Compound  Space group  Functional  Bulk modulus [GPa]
spinel Rh2MgO4  Fd-3m, No. 227  DFT (r2SCAN)  188